Computed values

Task: estimate the HSE06 ΔSCF on r2SCAN+rVV10 geometries result for a Cl atom (in CH3AlCl; bonded to Al; accepting an H bond from O) of the adsorbed product of the step O-H* + AlMe2Cl → O-AlMeCl* + CH4 on hydroxylated alpha-phase Al2O3 (0001) with 15.3 × 10¹⁴ bridging OH groups per cm² (areal coverage of 0.73 per square nanometer) (remark: not checked against measurements; the product may have lower forms).
Answer: core-level Cl 2p3/2 binding-energy shift (relative to Cl bonded to Al in gaseous AlMe2Cl) -3.36 eV

Task: estimate the r2SCAN+rVV10 result for the reaction [C4H9S]* + Hf(NEtMe)4 → NEtMe* + [C4H9S]Hf(NEtMe)3* (Hf(NEtMe)4 = tetrakis(ethylmethylamido)hafnium) at a full inhibitor layer of butanethiol (bound by BuSH → C4H9S* + ½ H2; 6.1 per nm²), less one molecule per cell, on bare Cu(111) slab (surface cell area 1.48 nm²) (remark: not checked against measurements; a product has no bond to the surface, and might desorb; a surface atom is drawn up, over an unknown barrier; the separated products may be too high).
Answer: reaction energy from the separated reactants to the separated products 4.03 eV